{"formula": "monoclinic silver permanganate", "sg": "P2₁/c, #14", "case": "(010) face, 4.2 Å film", "xc": "HSE12s", "ionisation energy [eV]": 7.85}
{"formula": "orthorhombic AuHS", "sg": "Aem2, #39", "case": "atomically thin sheet, 3 layers", "xc": "r2SCAN+D3(BJ)", "ionisation energy [eV]": 4.72}
{"formula": "monoclinic In₄GaP₂As₃", "sg": "C2, #5", "case": "(100) face, 14.0 Å film", "xc": "PBEsol", "ionisation energy [eV]": 4.56}
{"formula": "RbCrVCl₆", "case": "film, in (112̄0) orientation,, about 9 Å thick, with F for the outermost Cl", "xc": "HSE06", "remark": "doubtful: the cells may differ in a second way, such as a distortion that only some of them made, so their differences needn't come from the stated change", "ionisation energy [eV]": 4.88}
{"formula": "Sn₃TeSe₈", "case": "atomically thin sheet", "xc": "HSE06", "ionisation energy [eV]": 5.90}
{"formula": "NaIrS2", "sg": "P-3m1", "case": "(11-20) surface, 9.1 Å film", "xc": "LDA", "ionisation energy [eV]": 4.70}
{"formula": "tetragonal HgTlCl", "sg": "P4/nmm, #129", "case": "(100) face, 6.5 Å film", "xc": "TASK", "ionisation energy [eV]": 5.82}
{"formula": "tetragonal Bi₂O₂ClBr", "sg": "P4mm, #99", "case": "atomically thin sheet, 1 layer", "xc": "rev-vdW-DF2", "remark": "doubtful", "ionisation energy [eV]": 7.50}
{"formula": "orthorhombic Na₅InO₄", "sg": "Pmmn, #59", "case": "(010) face, 15.2 Å film", "xc": "r²SCAN", "ionisation energy [eV]": 3.75}
{"formula": "CdSn4Se5", "sg": "I4/m", "case": "(100) surface, 18.6 Å film", "xc": "HSE06", "ionisation energy [eV]": 4.53}
{"formula": "trigonal YAgSe₂", "sg": "P3̄m1, #164", "case": "(112̄0) face, 8.0 Å film", "xc": "HSE06", "ionisation energy [eV]": 5.94}
{"formula": "rhombohedral ZnInAsTe", "sg": "R3m, #160", "case": "(112̄0) face, 10.7 Å film", "xc": "r2SCAN+rVV10", "ionisation energy [eV]": 5.26}